Q: What does rev-vdW-DF2 give for the band of the scissor of BH2 bonded to Ge and Si (one mode per cell) at the reacting site after the step B2H6(g) → BH3* + BH3(g) (at the two atoms of one dimer (bare Si and bare Ge)) on otherwise H-terminated Si(001)-2×1 (2.4 nm² per periodic cell) (remark: the product may have lower forms)?
A: The ν̃_harm is 1034 cm^-1.